Simulation summary

Crystal; Space group; Theory; Mean atomic volume [A^3/atom]
Lu₂Mg₃N₃O₃Sc; C2/m; SevenNet-l3i5 (machine-learned potential); 11.6